DFT results

crystal, space group, theory, calculated energy band gap [eV]
MgNi₂Al, "P6₃/mmc, no. 194", LAK, 0.0